| formula | symmetry | theory | CBM effective mass [m₀] |
|---|---|---|---|
| rhombohedral ZnHgSi2O6 | R3, no. 146 | mBJ | 0.36 |
| BaSrSTe | R3m | WC | 0.40 |
| Ag2AuTeSe3Br | Cm | r2SCAN meta-GGA | 0.15 |
| rhombohedral Ba3Ta2O8 | R-3m, no. 166 | GGA-PBEsol | 0.42 |
| orthorhombic CaMgH2N2 | Pnnm, no. 58 | r2SCAN meta-GGA | 0.30 |
| rhombohedral CsTl2BiF6 | R3, no. 146 | HISS+SOC | 1.14 |
| K4IClBr2 | I-4 | HSE06 hybrid DFT | 0.49 |
| cubic BaGa2O4 | Fd-3m, no. 227 | r2SCAN meta-GGA | 0.30 |